Calculated properties

## Heusler Rh<sub>2</sub>CuSn (Fm-3m, cubic)
PBEsol results
N(E) within ~0.2 eV of E<sub>F</sub>: 0.386 states/eV per atom
average electron speed at the Fermi level: 5.192 10⁵ m/s

## Hg2SSe (P3m1)
LDA results
remark: doubtful
elastic constant C<sub>44</sub>: 12.93 GPa
polycrystalline Poisson's ratio ν (Hill average): 0.390
polycrystalline longitudinal elastic wave velocity v<sub>l</sub>: 3.171 km/s
transverse elastic wave velocity in the polycrystal: 1.347 km/s
Debye temperature derived from elastic moduli: 152.1 K

## ordered Ga<sub>0.5</sub>Al<sub>0.5</sub>N (P3m1, trigonal), -2% biaxial strain in the (0001) plane
GW (G₀W₀@PBE) results
calculated minimum direct band gap: 4.396 eV

## CdZnSn2O6 (R3)
HSE06@PBE results
calculated band gap: 2.95 eV

## Ge3Sn (P-3m1), -0.8% biaxial strain in the (0001) plane
PBE0 results
remark: doubtful: the step to a band edge, which was taken from another method's bands, may not hold here
calculated band gap: 0.30 eV

## SrAl2ZrO6 (R32)
LDA results
remark: doubtful
m<sub>h</sub>* (harmonic average over directions): 1.108 m_0

## Hg<sub>2</sub>Zn<sub>6</sub>S<sub>7</sub>Se (P3m1, trigonal), +1% biaxial strain in the (11-20) plane
HSE06@PBE results
calculated minimum direct band gap: 1.588 eV

## Sc<sub>2</sub>AlB<sub>3</sub>N<sub>6</sub> (P3m1, trigonal)
LDA results
N(E) within ~0.4 eV of E<sub>F</sub>: 0.375 states/eV per atom

## CoAuAs2S2 (P21), +1.5% biaxial strain in the (010) plane
PET-OMat-S (machine-learned potential) results
cell volume per atom: 17.6 Å³ per atom

## In<sub>4</sub>BPAs<sub>4</sub> (I4mm, tetragonal)
PBE results
cell volume per atom: 22.5 Å³ per atom

## ZnGeN2 (R3m)
PBE results
compression modulus: 145 GPa

## YTaCu<sub>2</sub>Si<sub>4</sub> (P4mm, tetragonal), +2.4% biaxial strain in the (110) plane
MACE-MPA-0 (machine-learned potential) results
E<sub>strain</sub>: 14.37 meV per atom
avg. in-plane stress (+ = tension): 5.738 GPa

## ZrSi<sub>4</sub>C<sub>5</sub> (I-4, tetragonal)
PBEsol results
electron band mass: 0.95 m_0

## PbSiPAs (R3m, rhombohedral)
PBE+D3(BJ) results
remark: doubtful
m<sub>h</sub>* (harmonic average over directions): 0.436 m_0

## PtNi<sub>3</sub>Ge<sub>2</sub>Si<sub>2</sub> (Pm, monoclinic)
RPBE results
remark: doubtful: it includes the strain energy of another functional's geometry
heat of formation: -0.34 eV/atom

## ordered Sn<sub>0.5</sub>Ge<sub>0.5</sub>Te (Pm, monoclinic)
LDA results
remark: without LO-TO splitting
highest phonon wavenumber at q = 0 (without LO–TO splitting): 134 cm⁻¹